DFT results

According to r2SCAN with HSE06 band edges, a Mo contact on GaP(110) (remark: this method failed a lab check: a barrier's change between two contacts on one III–V crystal; this method failed a lab check: a barrier's change between two nitrides or other such compounds on Si or Ge) has a Schottky barrier height for electrons of 0.955 eV and a Schottky barrier height for holes of 1.28 eV. Experimentally, Mo on GaP has a Schottky barrier for electrons of 1.13 eV (300 K, n-type, chemically etched surface).
According to r2SCAN+rVV10 with HSE06 band edges, a hexagonal C(0001)/chalcopyrite-type ZnSnSb₂(101) stack (remark: this method failed a lab check: a barrier's change between two metals on one substrate) has a Schottky barrier height for electrons of 0.291 eV and a Schottky barrier height for holes of 0.0709 eV.
According to r2SCAN+rVV10 with HSE06 band edges, a CsCl-type HoRh(100)/spinel MgSc₂S₄(100) stack (remark: this method failed a lab check: a barrier's change between two metals on one substrate; 4f levels left out) has a Schottky barrier height for electrons of 0.563 eV and a Schottky barrier height for holes of 2.04 eV.
According to r2SCAN+rVV10 with HSE06 band edges, 1L PtSe₂ supported on Ta(110) (remark: the sheet didn't stay whole; this method failed a lab check: a barrier's change between two contacts, against spectra) has a Schottky barrier height for electrons of 2.02 eV and a Schottky barrier height for holes of -0.283 eV.
At the r2SCAN+rVV10 with HSE06 band edges level, a hexagonal Zr₅Si₃(10-10)/hexagonal GaN(11-20) stack (remark: this method failed a lab check: a barrier's change between two metals on one substrate) shows a Schottky barrier height for electrons of 1.07 eV and a Schottky barrier height for holes of 2.13 eV.
According to r2SCAN+rVV10 with HSE06 band edges, Ccce AuSn4(110) on I-42d AgInTe2(001), fit 2 (remark: this method failed a lab check: a barrier's change between two metals on one substrate) has a Schottky barrier height for electrons of 0.423 eV and a Schottky barrier height for holes of 0.374 eV.
At the r2SCAN+rVV10 with HSE06 band edges level, a tetragonal Ba₂Nb₅O₉(001)/tetragonal Ga₂Te₅(121) stack (remark: this method failed a lab check: a barrier's change between two metals on one substrate) shows a Schottky barrier height for electrons of 0.423 eV and a Schottky barrier height for holes of 1.07 eV.
According to r2SCAN+rVV10 with HSE06 band edges, the Pb(111)/zircon-type ZrSiO₄(100) interface has a Schottky barrier height for electrons of 1.70 eV.
At the r2SCAN+rVV10 with HSE06 band edges level, a hexagonal Ti₂AlC(0001)/cubic C(100) stack, lattice match 2 (remark: this method failed a lab check: a barrier's change between two metals on one substrate) shows a Schottky barrier height for electrons of 3.93 eV and a Schottky barrier height for holes of 1.37 eV.
According to r2SCAN+rVV10 with HSE06 band edges, 1L ZrS₂ supported on VTe₂ (remark: this method failed a lab check: a barrier's change between two contacts, against spectra) has a Schottky barrier height for electrons of 0.281 eV and a Schottky barrier height for holes of 1.71 eV.
At the r2SCAN with HSE06 band edges level, a Ca contact on GaP(100) (remark: this method failed a lab check: a barrier's change between two contacts on one III–V crystal; this method failed a lab check: a barrier's change between two nitrides or other such compounds on Si or Ge) shows a Schottky barrier height for electrons of 0.696 eV and a Schottky barrier height for holes of 1.54 eV.
According to r2SCAN with HSE06 band edges, an Ir contact on ZnTe(110) (remark: this method failed a lab check: a barrier's change between two contacts on one III–V crystal; this method failed a lab check: a barrier's change between two nitrides or other such compounds on Si or Ge) has a Schottky barrier height for electrons of 1.36 eV and a Schottky barrier height for holes of 0.594 eV.